PBEsol+SOC gives Cr_Zr in cubic BaZrO3 (Pm-3m) (1 in 8) a total spin magnetic moment of the cell of 2 μ_B, a largest atomic spin magnetic moment of 1.928 μ_B and a largest magnitude of the atomic orbital moment μL of 0.223 μ_B. DFT-PBEsol predicts that Cu2Al4AsPSe4 (C222) (remark: doubtful: it relaxed to a cell whose proportions differ from the given one's by over 8%) has a hole conductivity effective mass (directional harmonic mean) of 0.359 m_e, a Voigt–Reuss–Hill shear modulus of 31.90 GPa, a polycrystalline Young's modulus (Hill) of 83.83 GPa, a highest zone-center phonon frequency of the computed cell of 420.9 cm⁻¹, an E_mix (ref. CuAl2AsSe2 and CuAl2PSe2, both I-4m2) of 0.385 meV atom⁻¹ and an isotropic Poisson ratio (VRH) of 0.314.